{"compound": "perovskite-type BaTiO₃ in which magnesium replaces 1 of the titanium atoms and lanthanum replaces 2 of the barium atoms in 8 formula units", "system": "lowest-energy ordering among those sampled, stress-free, SG Amm2, pseudocubic lattice parameters ordered a ≤ b ≤ c", "method": "DFT-LDA", "remark": "the same calculation in r2SCAN+rVV10 missed its lab check; functionals disagree on whether it's polar; the cell is polar, so this may be a frozen ferroelectric's response", "soft-mode frequency along a [cm-1]": 41, "soft-mode frequency along b [cm-1]": 150, "soft-mode frequency along c [cm-1]": 150, "soft-mode share of the ionic permittivity along a": 0.91, "soft-mode share of the ionic permittivity along b": 0.22, "soft-mode share of the ionic permittivity along c": 0.22}
{"compound": "anatase TiO₂:Zn,H (1 Zn replacing Ti, 2 interstitial H, 16-formula-unit cell)", "system": "lowest-energy configuration found, zero stress, space group P1, axes of the ideal anatase cell with a ≤ b", "method": "GGA-PBEsol", "remark": "the same calculation in r2SCAN+rVV10 missed its lab check", "soft-mode frequency along a [cm-1]": 235, "soft-mode frequency along b [cm-1]": 235, "soft-mode frequency along c [cm-1]": 319, "soft-mode share of the ionic permittivity along a": 0.12, "soft-mode share of the ionic permittivity along b": 0.23, "soft-mode share of the ionic permittivity along c": 0.13}
{"compound": "Ce-substituted perovskite SrHfO₃ (1 Ce on Hf sites per 8 formula units)", "system": "unstressed P1̄ structure, pseudo-cubic axes ordered a ≤ b ≤ c", "method": "r²SCAN+rVV10", "remark": "this method missed its lab check", "soft-mode frequency along a [cm-1]": 125, "soft-mode frequency along b [cm-1]": 216, "soft-mode frequency along c [cm-1]": 138, "soft-mode share of the ionic permittivity along a": 0.16, "soft-mode share of the ionic permittivity along b": 0.13, "soft-mode share of the ionic permittivity along c": 0.11}
{"compound": "perovskite-phase SrZrO₃ with Sr and O vacancies (1 and 1, respectively, per 8 formula units)", "system": "unstressed, most stable arrangement identified, Pm space group, pseudo-cubic notation with a ≤ b ≤ c", "method": "GGA-PBEsol", "remark": "the same calculation in r2SCAN+rVV10 missed its lab check; the cell is polar, so this may be a frozen ferroelectric's response", "soft-mode frequency along a [cm-1]": 86, "soft-mode frequency along b [cm-1]": 226, "soft-mode frequency along c [cm-1]": 207, "soft-mode share of the ionic permittivity along a": 0.11, "soft-mode share of the ionic permittivity along b": 0.18, "soft-mode share of the ionic permittivity along c": 0.23}
{"compound": "anatase TiO₂ supercell of 16 formula units with 1 Lu substituting for Ti and 1 F for O", "system": "lowest-energy configuration found, zero stress, space group Pmm2, ideal anatase axes a ≤ b", "method": "DFT-LDA", "remark": "the same calculation in r2SCAN+rVV10 missed its lab check; functionals disagree on whether it's polar; the cell is polar, so this may be a frozen ferroelectric's response", "soft-mode frequency along a [cm-1]": 247, "soft-mode frequency along b [cm-1]": 46, "soft-mode frequency along c [cm-1]": 327, "soft-mode share of the ionic permittivity along a": 0.50, "soft-mode share of the ionic permittivity along b": 0.26, "soft-mode share of the ionic permittivity along c": 0.34}
{"compound": "perovskite-phase SrZrO₃ with 2 yttrium substituted for zirconium and 1 oxygen vacancy for every 8 formula units", "system": "unstressed, most stable arrangement identified, Pm space group, pseudo-cubic notation with a ≤ b ≤ c", "method": "r²SCAN+rVV10", "remark": "this method missed its lab check; the cell is polar, so this may be a frozen ferroelectric's response", "soft-mode frequency along a [cm-1]": 68, "soft-mode frequency along b [cm-1]": 216, "soft-mode frequency along c [cm-1]": 68, "soft-mode share of the ionic permittivity along a": 0.19, "soft-mode share of the ionic permittivity along b": 0.26, "soft-mode share of the ionic permittivity along c": 0.10}
{"compound": "a (100) superlattice of anatase TiO2 and HfO2", "system": "2 and 1 cation planes in turn, stress-free, space group Imma, the ideal anatase cell's axes", "method": "r²SCAN+rVV10", "remark": "this method missed its lab check; functionals give different space groups", "soft-mode frequency along a [cm-1]": 156, "soft-mode frequency along b [cm-1]": 57, "soft-mode frequency along c [cm-1]": 295, "soft-mode share of the ionic permittivity along a": 0.15, "soft-mode share of the ionic permittivity along b": 0.25, "soft-mode share of the ionic permittivity along c": 0.71}
{"compound": "TiO₂:B,Ta (rutile, 1 B_Ti + 1 Ta_Ti in 16 f.u.)", "system": "lowest-energy configuration found, relaxed to zero stress, space group P1, parent rutile axes with a ≤ b", "method": "DFT-LDA", "remark": "the same calculation in r2SCAN+rVV10 missed its lab check; the rutile cell can't hold a distortion that may lower it; the cell is polar, so this may be a frozen ferroelectric's response; undoped rutile TiO2 comes out much too soft", "soft-mode frequency along a [cm-1]": 71, "soft-mode frequency along b [cm-1]": 77, "soft-mode frequency along c [cm-1]": 84, "soft-mode share of the ionic permittivity along a": 0.27, "soft-mode share of the ionic permittivity along b": 0.18, "soft-mode share of the ionic permittivity along c": 0.26}